## ordered Mg$_{0.75}$Hg$_{0.25}$Se in #8
HSE06 results
lattice parameter a: 7.374 Å
lattice constant b: 4.259 Å
lattice parameter c: 14.05 Å
density: 4.506 g/cc
average distance from each atom to its closest neighbor: 2.590 Å
mean Mg–neighbor distance (4 nearest neighbors): 2.587 Å

## beta-ZrSi in Cmcm, Al substituting for Si, 1 in 12
r2SCAN results
energy of substitution: 0.62 eV

## antiperovskite Sr$_3$SnO in #221
SevenNet-l3i5 (machine-learned potential) results
bulk elastic modulus: 36 GPa

## AsS in #19, P-on-S substitution (P$_{S}$) (site 1 of 2), 1 of 16 replaced
LDA results
remark: doubtful: it includes the strain energy of another functional's geometry
energy of substitution: 1.65 eV

## CsAg$_3$Se$_2$ (cesium silver selenide) in #12, (100) face, 7.6-Å-thick slab
HSE06 results
electron affinity χ: 2.84 eV

## Ti$_6$NiBi$_2$ intermetallic in #157, neutral interstitial Ni (Ni$_{i}$), calculated in a cell of 27 atoms
HSE06 results
D(E) averaged from about 0.4 eV below to about 0.4 eV above E$_F$: 0.544 states/eV per atom

## Ga4P3Sb in P1
r2SCAN results
lattice parameter a: 3.971 Å
lattice constant b: 6.880 Å
lattice parameter c: 6.890 Å

## MgAl$_2$O$_4$ spinel, Mo-on-Mg substitution (Mo$_{Mg}$), 1 of 8 replaced
HSE06 results
remark: doubtful: a hybrid seldom loses a moment, so this one has probably kept a false state from its start
theoretical width of the largest electronic gap close to E$_F$: 4.955 eV
theoretical energy gap between occupied and unoccupied states: 2.030 eV
net spin magnetization integrated over the cell: 0.000 μB
largest atomic spin magnetic moment: 0.000 μB